Computed values

Calculations on triclinic MoLuO₄Br (#2) with r2SCAN yield a low-frequency dielectric constant of 10.0.

With r2SCAN, we obtain for monoclinic Sr₄GeN₄ (#15) a low-frequency dielectric constant of 16.4.

With r2SCAN, we obtain for hexagonal Mg₃BN₃ (magnesium boron nitride) (#194) a low-frequency dielectric constant of 8.7.

Calculations on triclinic BiMnO₅As (#2) with r2SCAN+U and HSE06 yield a low-frequency dielectric constant of 13.6.

Calculations on orthorhombic SnGeS₂ (#26) with r2SCAN and r2SCAN+rVV10 yield a low-frequency dielectric constant of 25.9.

With r2SCAN, we obtain for monoclinic TaMgLaCaO₆ (#7) a low-frequency dielectric constant of 23.9.

Calculations on AlV3O9 (C2/c) with r2SCAN yield a low-frequency dielectric constant of 8.7.

With r2SCAN and r2SCAN+rVV10, we obtain for monoclinic C₃H₄KN₇O (#4) a low-frequency dielectric constant of 4.4.

Calculations on CoGa2F9 (C2/m) with r2SCAN+U and HSE06 yield a low-frequency dielectric constant of 6.8.

Calculations on KNaReH9 (Pnma) with r2SCAN yield a low-frequency dielectric constant of 6.9.

Calculations on In2Te2Se (I41md) with r2SCAN and r2SCAN+rVV10 yield a low-frequency dielectric constant of 8.8.

With r2SCAN+rVV10 and HSE06, we obtain for rhombohedral C₈H₂Mn₂O₆ (#148) a low-frequency dielectric constant of 2.8.

With r2SCAN and HSE06, we obtain for Sc3CrS6 (R-3) a low-frequency dielectric constant of 16.9.

With r2SCAN and r2SCAN+rVV10, we obtain for orthorhombic CaSrBa₂Sb₂O (#71) a low-frequency dielectric constant of 21.5.

With r2SCAN, we obtain for BaPtV2O8 (C2/m) a low-frequency dielectric constant of 10.6.

With PBEsol+U, we obtain for T′-phase lanthanum cuprate a low-frequency dielectric constant of 20.2. In the lab, La2CuO4 (Cmce) shows a static permittivity of 30.

Calculations on monoclinic Se₃S₂ (#9) with r2SCAN and r2SCAN+rVV10 yield a low-frequency dielectric constant of 5.7.

Calculations on orthorhombic CrFeCoO₄ (#74) with r2SCAN+U and HSE06 yield a low-frequency dielectric constant of 10.4.

With r2SCAN, we obtain for CaSiTeO6 (P312) a low-frequency dielectric constant of 8.9.

Calculations on tetragonal Sr₆N₂Te₃ (#139) with r2SCAN and r2SCAN+rVV10 yield a low-frequency dielectric constant of 15.1.

Calculations on rhombohedral MoV₂TaO₆ (#146) with r2SCAN+U and HSE06 yield a low-frequency dielectric constant of 15.3.

With r2SCAN, we obtain for BaO2 (P21/c) a low-frequency dielectric constant of 11.5. When BaO2 (C11, I4/mmm) is measured, the static permittivity is 10.7 (at 2 MHz).

Calculations on brookite titanium dioxide with r2SCAN yield a low-frequency dielectric constant of 61.8. In the lab, it shows a static permittivity of 78 (brookite, mean over directions).

Calculations on A-type Eu2O3 (P-3m1) with PBEsol+U yield a low-frequency dielectric constant of 20.7. Measurements on Eu2O3 (phase not stated) find a static permittivity of 15 (gate dielectric).